First-principles data

crystal & space group & method & formation energy [eV per atom] \\
\hline
CePdBi & F-43m & DFT-PBEsol & -0.79 \\
In3NPAs & P3m1, #156 & DFT-r2SCAN & -0.12 \\
Hg3NF3 & Pm-3m, #221 & DFT (LDA) & -0.68 \\
YLaS3 & P3m1, #156 & PET-OMAD-S (machine-learned potential) & -2.00 \\
AgLiH3 & R3c, #161 & PBE+D4 & 0.02 \\
Ni3CoSi8 & Pm-3m, #221 & PET-OMat-S (machine-learned potential) & -0.40 \\
VAlSr2O6 & Fm-3m, #225 & DFT-PBEsol & -2.98 \\
Sn4SSe2Te & Pm & optB88-vdW & -0.45 \\